- Pd1 Rh3 Sb2 [Pmc2<sub>1</sub>, No. 26]: r2SCAN meta-GGA unscreened plasma frequency 2.67 eV, square root of the mean-square Fermi velocity 3.97 ×10⁵ m/s, λ × ρ<sub>0</sub> 28.9 ×10⁻¹⁶ Ω m², min. plasma freq. 2.03 eV, maximum plasma frequency 3.25 eV, product of resistivity and electron mean free path along the most favourable axis 21.4 ×10⁻¹⁶ Ω m²
- Ga1 Sn1 V6 [Amm2, No. 38]: r2SCAN meta-GGA unscreened plasma frequency 1.91 eV, square root of the mean-square Fermi velocity 1.67 ×10⁵ m/s, λ × ρ<sub>0</sub> 23.6 ×10⁻¹⁶ Ω m², min. plasma freq. 1.56 eV, maximum plasma frequency 2.35 eV, product of resistivity and electron mean free path along the most favourable axis 16.8 ×10⁻¹⁶ Ω m²